DFT results

At the DFT-PBEsol level, the band of the antisymmetric deformation of CH3 bonded to N (mixed with the antisymmetric deformation of CH3 bonded to C; the lower in wavenumber of 2 such; one mode per cell) at the reacting site after the step Si-H* + Hf(NEtMe)4 → Si-NEtMe* + HfH(NEtMe)3 on H-terminated Si(100)-(2×1) (one H per dimer atom) (supercell cross-section 1.2 nm²) (remark: not checked against measurements; the product may have lower forms) shows an infrared intensity (per cell, field normal to the surface) of 0.9 km/mol.
According to DFT-PBEsol, the band of the Si-O stretch of OH bonded to Si (mixed with the motion of the slab's own bonds; 2 modes per cell) at the reacting site before the step Hf-O-H* + SiCl4 → Hf-O-SiCl3* + HCl (earlier: HfCl4 binds at O-H and loses Cl as HCl, then H2O replaces the grafted group's Cl with OH, releasing HCl (three times)) on α-cristobalite SiO2(101) surface with 4.9 single silanol groups per nm² (supercell cross-section 1.6 nm²) (remark: not checked against measurements; rough, from few k-points) has an infrared intensity (per cell, summed over both in-plane directions) of 180 km/mol.